DFT results

| compound | symmetry | system | method | remark | result |
|---|---|---|---|---|---|
| MgZnSe2 | No. 115 | Sc_Zn defect, alloy with an ordered atomic arrangement | r2SCAN+rVV10 | - | Bader charge of the Sc atom in charge state +1 1.80 e |
| ScF3(100) at its fivefold site | - | top Sc atom (originally bonded to 5 F) carrying 1 OH (the surface has 1 F fewer), lateral cell area of 1.62 nm² | r2SCAN+rVV10 | includes a rearrangement of the surface | q_Bader(Sc) 2.27 e; combined Bader charge of the ligands -0.69 e; displacement of the Sc atom toward the vacuum -0.02 Å; shortest Sc–surface bond length 1.99 Å; Nb(Sc–surface), remaining 5 |
| rhombohedral LaAlO3 | No. 167 | Sc_Al defect | DFT (r2SCAN) | - | Bader charge of the Sc atom in charge state 0 2.04 e |